Calculated properties

vdW-DF2 predicts that Al3Cu4Ag (space group P3m1, No. 156) has a D(E) averaged from about 0.2 eV below to about 0.2 eV above EF of 0.280 states/eV per atom.
r2SCAN gives Sr3Ba12PTe14 (space group Fmm2, No. 42) an a of 6.966 angstrom, a cell length b of 20.92 angstrom and a c of 34.84 angstrom.
r2SCAN+SOC predicts that a Zn dopant on a Ga site (Zn_{Ga}) in GaAuNi2 (space group P4/mmm, No. 123) (1 in 8) (remark: doubtful: it includes the strain energy of another functional's geometry) has a substitutional energy of 0.40 eV.
PBEsol gives the MnRbP (101) surface (space group P4/nmm, No. 129) (14.5 Å film) a workfunction of 2.92 eV.
r2SCAN gives a neutral vacant In site (Vac_{In}) (site 2 of 2) in PbIn2CaBr6 (space group R3, No. 146) (30-atom cell) an average outward movement of the atoms coordinating the defect site of 0.045 angstrom and a displacement d_max of the most displaced host atom of 0.521 angstrom.
PBEsol predicts that a Pb dopant on a Ge site (Pb_{Ge}) (next to 1 S) in ordered Sn0.25Ge0.75S0.5Te0.5 (space group Pm, No. 6) (1 in 12) has a substitutional energy of -0.46 eV.
PET-OMat-S (machine-learned potential) predicts that ordered Zr1.25Ti0.75CdAu (space group Pm, No. 6) has an isotropic shear modulus μ (Hill approximation) of 38.45 GPa, a Hill-averaged Young's modulus of 102.1 GPa, a highest zone-center phonon frequency of the computed cell of 232.1 cm⁻¹, an excess enthalpy over a mechanical mixture of P21/m Ti2CdAu and P21/m Zr2CdAu of 11.15 meV per atom, a Poisson's ratio νH in the Hill approximation of 0.328 and a polycrystalline longitudinal elastic wave velocity vl of 3.976 km s⁻¹.
r2SCAN gives a neutral I vacancy in K5PdO2I (space group P4/mmm) (36-atom cell, from the pure elements) a ΔEf of 4.15 eV.
mBEEF predicts that Ru3TiO8 (space group P2/m, No. 10) has a D(E) averaged from about 0.4 eV below to about 0.4 eV above EF of 0.549 states/eV per atom.
RS-DDH gives Sr4Ba2N3H3 (space group C2/m, No. 12) a calculated bandgap of 2.87 eV.
PBEsol gives a Ga dopant on a Ge site (Ga_{Ge}) (site 4 of 5) in SnGe5SeTe5 (space group P1, No. 1) (1 in 10) a calculated occupied-unoccupied gap of 0.000 eV.
GAM predicts that a film, in (110) orientation, of iron disilicide (about 8 Å thick) has a D(E) averaged from about 0.2 eV below to about 0.2 eV above EF of 0.762 states/eV per atom.
PBEsol predicts that Mg2InY3Zn3 (space group Amm2) has a V/N of 21.7 A^3/atom.
PBEsol+D3(BJ) gives AlGa2BAs4 (space group R3m, No. 160) a calculated maximum bandgap in the neighbourhood of the Fermi energy of 0.267 eV and a calculated occupied-unoccupied gap of 0.267 eV.
OFR2 gives Cd substituting for Al in Ti3Al (space group Pm-3n) (1 in 8) (remark: doubtful: it includes the strain energy of another functional's geometry) a substitutional energy of 0.82 eV.
HSEsol gives a neutral Mg interstitial in MgLa2Au3Ga4 (space group P-4m2) (30-atom cell) a D(E) averaged from about 0.4 eV below to about 0.4 eV above EF of 0.340 states/eV per atom.
LDA gives SnPd5TeSe (space group Cmmm, No. 65) a D(E) averaged from about 0.4 eV below to about 0.4 eV above EF of 0.439 states/eV per atom.
LDA predicts that Hg2Zn3Se3Te2 (space group Cm) has a calculated occupied-unoccupied gap of 0.034 eV.
HSE06 predicts that V2HfSrO8 (space group C2/m, No. 12) has an a of 8.869 angstrom, a cell length b of 5.717 angstrom and a c of 7.347 angstrom.
HSE06 gives the Ti6N5 (110) surface (space group C2/m, No. 12) (4.3 Å film) a workfunction of 3.30 eV.
r2SCAN+D3(BJ) gives HfSnPtS2Se4 (space group Cm) (remark: doubtful) a conduction-band effective mass of 1.12 m_e.
PBEsol gives ordered Ba0.5Sr0.5MgAg (space group Fmm2, No. 42) a V/N of 28.9 A^3/atom.
r2SCAN predicts that a neutral Nb antisite on the Mo site (Nb_{Mo}) in MoNbTa6 (space group Cmmm, No. 65) (32-atom cell) has an average outward movement of the atoms coordinating the defect site of 0.052 angstrom and a displacement d_max of the most displaced host atom of 0.061 angstrom.
HSE06 predicts that a neutral vacant Al site (Vac_{Al}) (site 2 of 2) in AlBAs2 (space group R3m, No. 160) (72-atom cell, from the pure elements) (remark: doubtful: it includes the strain energy of another functional's geometry) has a ΔEf of 2.24 eV.